The point defect Al_i in c-boron monoarsenide (charge +1, no free-carrier scattering, 1e20 defects/cm³, 300 K, relaxation-time approximation) was studied in PBEsol (partly with r²SCAN force constants) + T-matrix and Boltzmann transport (remark: the same calculation in r2SCAN missed its lab check on dopants that give free carriers; rough, as its electronic state depends on the k-points; the force constants are rough), where its phonon frequency at 50% cumulative lattice thermal conductivity equals 1.9 THz and its phonon mean free path (MFP) at which cumulative κ reaches 50% of the total equals 920 nm.